Calculated properties

LDA gives wurtzite-type Al0.67Sc0.33N with gallium substituted on 8.33% of the cation sites (stress-free, one quasi-random Al28Sc16Ga4N48 cell, uniform polarization reversal through the layered hexagonal structure) a half the switched polarization along c of 110.6 μC/cm2.
LDA gives wurtzite-type AlN with boron substituted on 4.17% of the cation sites ((0001) film at 0% biaxial strain, one quasi-random Al46B2N48 cell, uniform polarization reversal through the layered hexagonal structure) a half the switched polarization along c of 138.2 μC/cm2.